DFT results

When an In atom (bonded to 6 O at 2.11 to 2.36 Å) in a-InGaZnO4 cooled at a rate of 270 × 10¹² K/s (melt-quench model no. 7, without defects) is calculated with HSE06 on r2SCAN geometries (remark: such values missed their lab check, which had only other elements; a learned potential made the glass; the sign means little, as η is near 1), the C_Q (e²qQ/h) of ¹¹⁵In is 151 MHz.